Computed values

Ba2SeTe (space group P4/mmm), (110) surface, 13.5 Å film by HISS+SOC → calculated bandgap 2.6 eV
Au2PtLa8, (110)-oriented film, ~10 Å thick, indexed on the ordered crystal's axes, outermost La replaced by Y by HSE → calculated bandgap 0.0 eV
GaNiCoTi (space group F-43m, No. 216), (110)-oriented surface, film thickness 6.1 Å by r²SCAN → calculated bandgap 0.0 eV
Ba3In2Ge2 (space group Immm) by HSE → calculated bandgap 0.0 eV
ordered Cd0.4Zn0.6S0.2Te0.8 (space group R3m, No. 160), (11-20)-oriented surface, film thickness 4.3 Å by r2SCAN+rVV10 → calculated bandgap 2.7 eV
SnCrO4 (space group I-4m2, No. 119), (100)-oriented surface, film thickness 3.8 Å by GGA-PBEsol → calculated bandgap 0.0 eV
Na4Ag2SbBi (space group Amm2, No. 38) by BEEF-vdW → calculated bandgap 0.6 eV
CdTe (space group Pbca, No. 61), (010)-oriented surface, film thickness 13.8 Å by HISS+SOC → calculated bandgap 2.2 eV; vs observed: bulk CdTe (sphalerite, F-43m): band gap 1.5 eV (at Γ)
AlMoHf6 (space group I4/mmm, No. 139) by r²SCAN → calculated bandgap 0.0 eV
AlGa2Mg3, (010)-oriented film, ~7 Å thick ({001} of the parent tetragonal lattice), outermost Mg replaced by Ag by r²SCAN → calculated bandgap 0.0 eV
SnPb4SeTe4 (space group R-3m, No. 166), (11-20)-oriented surface, film thickness 9.0 Å by r2SCAN+rVV10 → calculated bandgap 1.0 eV
IrTi3 (space group Immm, No. 71), (010)-oriented surface, film thickness 6.6 Å by HSE → calculated bandgap 0.0 eV; vs observed: bulk IrTi3 (A15, Pm-3n): band gap 0 eV (a metal, no gap)